Simulation summary

We ran DFT (PBE) on NbTaO5 [Pmm2] (-1% equibiaxial strain in (100)) and found that its longest Nb–neighbour distance in the first coordination sphere is 2.205 Å and its lattice strain Δd/d0 of the (100) planes is 0.741 %.
When HfTa3NbC5 [Imm2] (+0.75% biaxial strain in the (001) plane) is calculated with DFT (PBE), the longest Nb–neighbour distance in the first coordination sphere is 2.272 Å and the lattice strain Δd/d0 of the (001) planes is -0.414 %.
We ran DFT (PBEsol) on Mo2W2Nb [Fmmm] (+2% equibiaxial strain in (100)) and found that its longest Nb–neighbour distance in the first coordination sphere is 3.286 Å and its lattice strain Δd/d0 of the (100) planes is -1.404 %.
When ordered LiTa0.5Nb0.5O3 [C2/m] (under uniaxial strain of -2.4% in the [100] direction) is calculated with DFT (PBEsol), the longest Nb–neighbour distance in the first coordination sphere is 2.041 Å and the mean lateral strain ε_lat is 0.510 %.